Calculations on a freestanding (111)-oriented ZrO2 thin film 2 cation layers thick, cut from the ferroelectric orthorhombic Pca2_1 phase (P along c, adsorption of 1 OH⁻ on the P+ surface and 1 H⁺ on the P− surface per 46 Å²) with r²SCAN+rVV10 (remark: not checked against measurements) yield an interplanar spacing of cation planes 1 and 2, indexed from the surface the polarization points toward of 2.972 Å.

With r²SCAN+rVV10, we obtain for a free-standing (011) film of 8 cation layers cut from polar orthorhombic (Pca21) HfO2 (polar axis c, with 1 × (3 O replaced by 2 N) on each face per 37 Å² cell) (remark: not checked against measurements) an interplanar spacing of cation planes 1 and 2, indexed from the surface the polarization points toward of 1.368 Å, an interplanar spacing of cation planes 2 and 3, indexed from the surface the polarization points toward of 1.902 Å, an interplanar spacing of cation planes 3 and 4, indexed from the surface the polarization points toward of 1.941 Å, an interplanar spacing of cation planes 4 and 5, indexed from the surface the polarization points toward of 1.621 Å, an interplanar spacing of cation planes 5 and 6, indexed from the surface the polarization points toward of 1.881 Å and an interplanar spacing of cation planes 6 and 7, indexed from the surface the polarization points toward of 1.705 Å.

Calculations on a vacuum-separated Hf0.5Zr0.5O2 (001) slab containing 6 cation layers and constructed from the monoclinic structure (space group P21/c) (alternating Hf/Zr layers, coverage of 1 HCl per 27 Å² surface cell on each side) with r²SCAN+rVV10 (remark: not checked against measurements; sensitive to the arrangement of H) yield an interplanar spacing of cation planes 1 and 2, indexed from the surface with the higher vacuum energy level of 2.560 Å, an interplanar spacing of cation planes 2 and 3, indexed from the surface with the higher vacuum energy level of 2.592 Å, an interplanar spacing of cation planes 3 and 4, indexed from the surface with the higher vacuum energy level of 2.591 Å, an interplanar spacing of cation planes 4 and 5, indexed from the surface with the higher vacuum energy level of 2.592 Å and an interplanar spacing of cation planes 5 and 6, indexed from the surface with the higher vacuum energy level of 2.563 Å.